DFT results

Within r2SCAN, substitutional H on an O site (H_O) in low-density amorphous InGaZnO4 (4.75 g/cm³) (charge: 0, H–Ga bond: 1.60 Å, H–In bond: 2.33 Å, nearest O to H: 2.74 Å) (remark: a learned potential made the glass) is found to have a H Bader charge of -0.44 e.
interstitial H in amorphous In-Ga-Zn oxide (In:Ga:Zn = 1:3:6) (charge 0, with H bonded to Zn at 1.76 Å, Zn at 1.81 Å, Zn at 2.11 Å, and 2.32 Å from the nearest O) was studied in r2SCAN (remark: a learned potential made the glass), where its H Bader charge equals -0.28 e.